DFT results

formula; space group; system; theory; net spin moment [μB/atom]
Ba2RuTaO6; P4/mmm; +3% biaxial strain in the (001) plane, other dimensions held; GGA-PBEsol; 0.13